Computed values

Crystal; System; Theory; Remark; Result
bare W(110); "C atom (bonded to 3 H and C; 4.2 Å above the adsorbate-free surface's top heavy atom) of intact adsorbed ZnEt2, coverage 0.88 per nm²"; PBEsol ΔSCF on r2SCAN+rVV10 geometries; "its lab check passed, but had no case like this; at best metastable, as a reacted form is lower; a charge-transfer final state, so the main line may lie higher"; C 1s core-level binding energy relative to E_F (calibrated against one experimental peak) 284.32 eV
diamond-structure Si (Fd-3m) in which Se replaces 0.781% of the atoms (N_Se = 3.9×10²⁰ cm⁻³); periodic charge-neutral doping, pristine r2SCAN lattice constants, SOC not included; r²SCAN; "not checked against measurements; its carriers are neither clearly free nor bound"; "calculated mean energy of the in-gap dopant band (VBM = 0) 0.71 eV; calculated onset of the in-gap impurity band (VBM set to zero) 0.39 eV; calculated upper edge of the dopant-induced band in the gap with respect to the valence-band maximum 0.82 eV; electron occupancy of the impurity band in the bandgap 93 %; proportion of the impurity-induced gap states residing on selenium 12 %; proportion of the impurity-induced gap states on the selenium atom's nearest neighbours 33 %"